Calculated properties

orthorhombic indium oxide fluoride (space group Fddd), zinc-for-indium substitution (ZnIn), 1-in-8 replacement
functional: LDA
total spin magnetic moment of the cell: 0.927 μ_B
max. atomic spin moment ms: 0.179 μ_B

rhombohedral Na₄PBr (space group R-3m), tellurium-for-bromine substitution (TeBr), 1-in-4 replacement
functional: GGA-PBEsol
remark: doubtful: the moment doesn't fit the electron count, so bands are partly filled on this k-mesh
total spin magnetic moment of the cell: 0.778 μ_B
max. atomic spin moment ms: 0.077 μ_B